crystal & case & functional & remark & result \\
\hline
Co-substituted Σ5 (310)[001] STGB (Ru site) of CsCl-type RuAl & solute coverage 1.18 atoms/nm² & r²SCAN & - & d_min(Co-Al) 2.36 Å; d_min(Co-Ru) 2.50 Å; Co solute Bader net charge -0.25 e; change in grain boundary normal expansion with respect to the clean boundary -0.02 Å; cobalt solute magnetic moment 1.86 μB \\
Co-substituted Σ5 (310)[001] STGB (Ni site) of CsCl-type NiAl & solute coverage 3.86 atoms/nm² & r²SCAN & the solute's site lies off the boundary plane & d_min(Co-Al) 2.39 Å; d_min(Co-Ni) 2.80 Å; minimum Co-Co distance 2.86 Å; change in grain boundary normal expansion with respect to the clean boundary -0.02 Å \\
Co on the Al site at the Σ5 (210)[001] symmetric tilt grain boundary of L1_2 Al3Sc & solute coverage 0.89 atoms/nm² & r²SCAN & - & d_min(Co-Al) 2.37 Å; change in grain boundary normal expansion with respect to the clean boundary -0.12 Å \\